{"compound": "tetragonal Ni2Pd4AgBi", "space_group": "P4/mmm", "method": "PBEsol", "net spin moment [Bohr magnetons per atom]": 0.10}
{"compound": "monoclinic Cr3MnO8", "space_group": "Cm", "method": "PBEsol", "net spin moment [Bohr magnetons per atom]": 0.75}
{"compound": "hexagonal ZrCoC", "space_group": "P-62m", "method": "r²SCAN+rVV10", "net spin moment [Bohr magnetons per atom]": 0.39}
{"compound": "MnNiF6", "space_group": "R-3", "system": "(11-20) surface, 9.9 Å film", "method": "HSE06", "net spin moment [Bohr magnetons per atom]": 0.62}
{"compound": "trigonal IrCo4Ni3", "space_group": "P3m1", "system": "(11-20) slab, 5.1 Å thick film", "method": "HSE12s", "remark": "doubtful: the cells may be in different spin or electronic states, so their differences needn't come from the stated change", "net spin moment [Bohr magnetons per atom]": 1.49}
{"compound": "monoclinic AlVNb2O8", "space_group": "Cm", "method": "MVS", "net spin moment [Bohr magnetons per atom]": 0.17}
{"compound": "DyAgCu3Au", "space_group": "Cm", "method": "r2SCAN", "net spin moment [Bohr magnetons per atom]": 0.81}
{"compound": "orthorhombic MnFe6Al5", "space_group": "Cmmm", "method": "BLYP", "net spin moment [Bohr magnetons per atom]": 0.39}
{"compound": "CaScTaIr2", "system": "slab cut parallel to the (100) plane, thickness of about 9 Å, with substitution of the outermost Ir by Rh", "method": "HSE06", "net spin moment [Bohr magnetons per atom]": 0.10}
{"compound": "orthorhombic WCo5Pt6", "space_group": "Cmmm", "system": "(010) slab, 11.3 Å thick film", "method": "HSE06", "net spin moment [Bohr magnetons per atom]": 0.96}
{"compound": "cubic K2MnH6", "space_group": "Fm-3m", "system": "(110) slab, 5.7 Å thick film", "method": "MS0", "net spin moment [Bohr magnetons per atom]": 0.33}
{"compound": "Ta3NbMn2Ru6", "space_group": "I4mm", "method": "MS-PBEl", "net spin moment [Bohr magnetons per atom]": 0.74}